DFT results

Within r²SCAN, PtNi3 in R-3m (+1.5% shear strain between [1-100] and [0001]) is found to have a net magnetization of 0.7 μB per atom. Experimentally, unstrained Ni0.75Pt0.25 (alloy) has a saturation moment per atom of 0.44 μB. D03-ordered Fe3Al was studied in DFT-LDA, where its net magnetization equals 1.5 μB per atom. In experiments on it, the saturation moment per atom is 1.3 μB. Co1 Ga1 Ni2 in P4/mmm, #123 was studied in mBEEF, where its net magnetization equals 0.5 μB per atom. Within HSEsol, Co1 Cu2 N1 Pd1 in P4/mmm, #123 is found to have a net magnetization of 0.4 μB per atom.